ordered Ge0.8Sn0.2S0.8Te0.2 (space group R3m) / DFT (PBEsol) / formation energy: -0.25 eV per atom
Sr2PtAg (space group R3m) / hybrid DFT (HSE06) / formation energy: -0.47 eV per atom
Mo2CrRuN4 (space group P3m1), P3m1 order with 4% unlike pairs / DFT (PBEsol) / formation energy: -0.33 eV per atom
Y2Cu4Pb5 (space group I4/mmm) / PET-OMAD-S (machine-learned potential) / formation energy: -0.11 eV per atom